Computed values

ωB97M-V/SMD//B3LYP-D4 gives the second transition state in the aqueous cleavage of the Ge-O bond of Ge(OH)3-OSiH3 (a cluster model of SiGe's oxide) by F⁻ (6 further explicit waters, etchant at 1 mol/L, associative path; at this point: Ge-O breaks) a Ge-O Wiberg bond order (bond to the leaving group) of 0.10, an intrinsic atomic orbital charge on the central Ge of 1.80 e and an intrinsic atomic orbital charge on the leaving O of -1.04 e.

ωB97M-V/SMD//B3LYP-D4 gives the intermediate of the aqueous Ge(OH)3-OGe(OH)3 + HF2⁻ reaction (Ge–O cleavage, GeO2 cluster model) (no further explicit waters, etchant at 1 mol/L, associative path; at this point: adduct) a Ge-O Wiberg bond order (bond to the leaving group) of 0.59, an intrinsic atomic orbital charge on the central Ge of 1.77 e, an intrinsic atomic orbital charge on the leaving O of -0.97 e and a Ge-F Wiberg bond order (new bond) of 0.48.